reaction Rh(CH2CHCHCH2)Cp(g) + 9 NH3(g) → Rh(s) + 9 HCN(g) + 29/2 H2(g) by ωB97M-V with measured sublimation enthalpies (remark: this method missed its lab check) => reaction enthalpy at 298 K 14.77 eV
reaction Ru(cymene)(chd)(g) + 16 NH3(g) → Ru(s) + 16 HCN(g) + 27 H2(g), chd: 1,3-cyclohexadiene, cymene: p-cymene by CCSD(T) with measured sublimation enthalpies => reaction enthalpy at 298 K 28.15 eV